DFT results

Calculations on a (100)-oriented film of scandium telluride (Sc2Te) (thickness ≈ 8 Å, Al substituted for the outermost Sc) with HSE06 hybrid DFT yield a N(E) within ~0.2 eV of E_F of 0.683 states/eV per atom.
Calculations on the (100) facet of monoclinic Ta-W-Mo compound Ta4W3Mo4 (C2/m) (14.3 Å thin film) with HSE06 hybrid DFT (remark: doubtful: it includes the strain energy of another functional's geometry) yield a surface energy γ of 3.50 J/m^2.
Calculations on the (001) surface of Tl2HgBr4 (C2/m) (22.2 Å film) with HSE06 hybrid DFT yield an electron affinity of 3.36 eV.
With PET-MAD-S 1.6 (machine-learned potential), we obtain for GeSiC (I41md) a volume of 13.9 Å³ per atom.
With DFT (PBEsol), we obtain for the (100) facet of orthorhombic La2 N3 O1 Ta1 (Immm) (9.9 Å thin film) a calculated minimum direct band gap of 0.832 eV.
With DFT (PBEsol), we obtain for Fe5Co2Rh (I4/mmm) a N(E) within ~0.4 eV of E_F of 0.761 states/eV per atom, a near-E_F spin polarization of -47.23 %, a largest local magnetic moment (spin contribution) of 2.771 μB, a magneto-crystalline anisotropy energy per atom (positive values indicate an easy axis) of 0.002 meV/atom, a magnetocrystalline anisotropy energy density (positive for an easy axis) of 0.031 MJ/m³ and an orbital magnetic moment of the most magnetic element of 0.057 μB.
With EV93, we obtain for tetragonal Y-Ru-In compound Y3Ru2In (P4/mmm) a calculated band gap of 0.00 eV.
With r2SCAN meta-GGA, we obtain for Hf substituting for V in B-V2O5 (C2/c) (1 in 8) an a-axis length of 12.16 Å, a lattice parameter b of 4.675 Å, a cell length c of 5.415 Å, a doped-site bond distance d_avg, averaged over the 3 nearest neighbours of 2.009 Å and a ΔV_atom/V_atom of 4.901 %.
Calculations on a (111)-oriented film of manganese nitride (Mn8N) (slab thickness of about 8 Å) with HSE06 hybrid DFT yield a N(E) within ~0.2 eV of E_F of 0.234 states/eV per atom, a near-E_F spin polarization of -8.81 % and a largest local magnetic moment (spin contribution) of 3.985 μB.
Calculations on a lithium substitutional on gold in L10 AuCu (site fraction 1/16) with HSE06 hybrid DFT yield a substitution energy E_sub of -0.48 eV.
Calculations on a neutral vacant gold site in trigonal nickel gold antimonide (NiAu2Sb6) (P-31m) (pure-element reservoirs, 27-atom supercell) with r²SCAN+SOC (remark: doubtful: it includes the strain energy of another functional's geometry) yield an energy of formation of 0.91 eV.
With rVV10, we obtain for Ta8PdPt (P-1) (remark: doubtful: it includes the strain energy of another functional's geometry) a formation enthalpy of -0.15 eV per atom.
Calculations on the (100) facet of tetragonal Mn-Rh-Co compound Mn4RhCo3 (I4/mmm) (8.1 Å thin film) with r²SCAN+rVV10 yield a N(E) within ~0.2 eV of E_F of 0.680 states/eV per atom, a near-E_F spin polarization of 42.79 % and a largest local magnetic moment (spin contribution) of 3.780 μB.
With HSE06 hybrid DFT, we obtain for the (010) facet of monoclinic titanium tungsten oxide (TiWO5) (Cm) (3.8 Å thin film) a calculated band gap of 4.27 eV.
With mBJ, we obtain for a neutral vacant lithium site (site 3 of 3) in monoclinic lithium tantalum oxide (Li2TaO3) (C2/m) (supercell of 36 atoms) a cell spin magnetic moment of 1 μB and a largest local magnetic moment (spin contribution) of 0.192 μB.
With HISS+SOC, we obtain for a (10-10)-oriented film of indium bismuth oxide (InBiO2) (about 9 Å thick, orientation given in the ordered crystal's axes, with arsenic in place of the outermost bismuth) (remark: doubtful) an E_vac − E_F of 4.41 eV.